Computed values

According to HSE06, a complex of a nitrogen interstitial and an oxygen interstitial in 4H-silicon carbide (4H polytype, charge +2, spin 1/2, about Cs symmetry, nucleus: C with 1 N at 1.39 Å and 3 Si at 1.85 to 1.97 Å, 1.39 Å from the atom with the most spin) has a ¹³C hyperfine A-tensor eigenvalue closest to zero of 12.3 MHz, an intermediate-magnitude principal value of the ¹³C hyperfine tensor of -21.6 MHz, a ¹³C hyperfine principal value Azz (largest in magnitude) of -24.0 MHz and a part of the ¹³C hyperfine constant a_iso due to core-electron spin polarization of -11.5 MHz. According to RPBE//r2SCAN+rVV10, the etch step (*Si)2(*SiCl)SiCl → the surface without it + SiCl2(g) (SiCl2 leaving, with its neighbour's Cl) on mono-Cl-terminated Si(100)-(2×1) (one Cl bonded to each dimer atom) (in-plane supercell area: 1.18 nm2) (remark: not checked against measurements; for the first to leave a perfect terrace) has a reaction energy to the adsorbed products, before desorption of 4.41 eV. According to collision-limit rate theory on ωB97M-V//ωB97X-D3(BJ), the exchange reaction HfI4(g) + AlH3(g) → HfHI3(g) + AlH2I(g) (remark: not checked against measurements; no saddle was found, and the real rate may be far lower) has an upper bound on log₁₀(k∞/k_coll) at 100 °C of -3.0, an upper bound on log₁₀(k∞/k_coll) at 200 °C of -1.9, an upper bound on log₁₀(k∞/k_coll) at 300 °C of -1.2 and an upper bound on log₁₀(k∞/k_coll) at 400 °C of -0.8. At the HSE06 level, interstitial Ag in α-quartz SiO2 (P3221) (charge +2, spin 1/2, about C2 symmetry, nucleus: Si with 4 O at 1.59 to 1.66 Å, 3.36 Å from the atom with the most spin, mean of 2 alike) (remark: the isotropic part lacks core polarization) shows an isotropic part of the ²⁹Si hyperfine tensor of 2.43 MHz and an axial component b of the ²⁹Si hyperfine tensor (A∥ = a + 2b) of -0.27 MHz. According to transition-state theory on ωB97M-V//r2SCAN+rVV10, the reaction N-H* + PH2(tBu) → N-PH(tBu)* + H2 (PH2(tBu) = (tert-butyl)phosphine) on amorphous Si3N4 film surface with NH2 and NH site densities of 4.3 and 4.3 nm⁻², respectively (1.16 nm² supercell, gas pressure 10 Pa) (remark: r2SCAN+rVV10 missed its lab check on sticking probabilities; its edge-sharing tetrahedra may be unusually reactive; one patch of a glass that a learned potential made; the slab has a lower form; with estimated vibrations) has a lg(r_net / s⁻¹) per site, competing pathways excluded, T = 150 °C of -23.2, a lg(r_net / s⁻¹) per site, competing pathways excluded, T = 250 °C of -19.0, a lg(r_net / s⁻¹) per site, competing pathways excluded, T = 350 °C of -16.2 and a lg(r_net / s⁻¹) per site, competing pathways excluded, T = 450 °C of -14.1. According to HSE06 on r2SCAN geometries, an H atom (neighbours Zn at 1.74 Å (which has 3 O), Zn at 1.85 Å (4 O), In at 2.13 Å (6 O); nearest O at 2.18 and 2.34 Å) with the most spin in its sphere at interstitial H (charge 0; as H on metal; nearest metals Zn at 1.7 Å, Zn at 1.9 Å, In at 2.1 Å, In at 2.7 Å and Zn at 3.1 Å) in amorphous In-Zn-O with In:Zn = 1:3 (remark: a learned potential made the glass; the structure isn't a minimum in HSE06; this form is never the stable one in HSE06) has an isotropic ¹H HFCC of 776 MHz, a weakest principal hyperfine coupling to the hydrogen-1 nucleus of 771 MHz, a ¹H hyperfine interaction along the principal axis of second-strongest coupling of 778 MHz and a ¹H hyperfine coupling tensor principal component (largest in magnitude) of 779 MHz. At the PBEsol on HSE06 geometries level, a complex of a vacant oxygen site and a hydrogen interstitial in monoclinic zirconia (defect charge -2, S = 1/2, O position (4 × Zr, d_avg = 2.21 Å), ~C1 point symmetry) shows a net unpaired spin on all hydrogen atoms combined of 0.02 electrons, a net unpaired spin on all oxygen atoms combined of 0.28 electrons and a net unpaired spin on all zirconium atoms combined of 0.71 electrons. At the rev-vdW-DF2 level, the reaction Ir(MeCp)(cod)* + O* → Ir(cod)* + cyclo[C(CH3)(O)CHCHCHCH]* on Ir(211) (cod: 1,5-cyclooctadiene) (remark: this method puts whole depositions too far uphill) shows a reaction energy for separately adsorbed reactants and products of -0.70 eV. At the RPBE on rescaled rev-vdW-DF2 geometries level, Ni in place of one Si atom 2.1 Å below the Sc-terminated ScSi(010) surface (axes c < a < b) (remark: the same calculation in rev-vdW-DF2 missed its lab check on pure metals) shows a formation energy of substitutional Ni with respect to elemental solid Si and ferromagnetic bulk Ni of 0.52 eV. According to r2SCAN+rVV10, a free-standing (100) film of 2 cation layers cut from rutile (P42/mnm) SnO2 (bare) (remark: not checked against measurements; the k-mesh can miss a band edge) has an electron affinity (EA) based on the bulk conduction band edge, averaged over the top and bottom surfaces of 6.44 eV. According to rev-vdW-DF2, hydrogen transfer to the surface (SiH2I2* → SiHI2* + H*) on Si-terminated CoSi2(111) with an initial Si adatom density of 16.1 nm⁻² (periodic surface cell of 1.12 square nanometres) has a dTS(Si-H), breaking bond of 1.73 Å, a TS imaginary mode frequency with a frozen slab (absolute value) of 327 cm^-1, a net adsorbate charge at the transition state from Bader analysis of -0.33 e and a ΔE_ZPE‡ for the forward reaction of -0.11 eV. According to r2SCAN ΔSCF on r2SCAN+rVV10 geometries, a Cl atom (bonded to Hf, and to Ga of the surface; one of 2 alike) of intact adsorbed HfCl4 on bare GaAs(110) (coverage 0.74 per nm²) (remark: its lab check passed, but had no case like this) has a Cl 2p3/2 binding energy (referenced to the vacuum level of the adsorbate-free surface, calibrated to one measured line) of 204.00 eV.